compound  symmetry  method  result  experiment
CsFe(CO₃)₂  #122  r2SCAN  calculated minimum direct band gap 2.01 eV  -
ScTi8Cl18  P1  r2SCAN+U+rVV10  E_form -1.91 eV atom⁻¹  -
thallium indium disulfide-II  #166  r2SCAN+rVV10  calculated density 6.69 g/cm^3; ΔE vs. competing phases -27 meV atom⁻¹; atomization energy per atom 3.50 eV atom⁻¹  -
PdF2  Pbcn  r2SCAN  calculated density 5.81 g/cm^3; ΔE vs. competing phases 11 meV atom⁻¹; atomization energy per atom 3.36 eV atom⁻¹  PdF2 (phase not stated): cohesive energy 3.46 eV per atom (heats of formation); PdF2 (rutile, P42/mnm): density 5.85 g/cm³
(P₃N₃Br₆)(Br₂)  #1  r2SCAN  volume 32.8 Å³ per atom  -
Zr₅C₄O  #12  r2SCAN  shear modulus 167 GPa; Young's modulus E 401 GPa  -
NdVO3  Pnma  r2SCAN+U  E_form -3.22 eV atom⁻¹  -
inverse spinel cobalt gallate  #74  r2SCAN+U+rVV10  max. atomic moment 2.58 μB; saturation magnetisation μ_0M_s 0.00 T; min(E_non-FM) − EFM -8 meV per magnetic atom  -